First-principles data

Q: What does DFT (LDA) give for Ni2AgGe (Fm-3m) (on the lattice of Ni2AgSn)?
A: The density of states N(E) averaged over approximately EF ± 0.2 eV is 0.707 states/eV per atom, the mean Fermi speed is 4.708 10⁵ m/s and the maximum site-projected spin moment is 0.000 Bohr magnetons.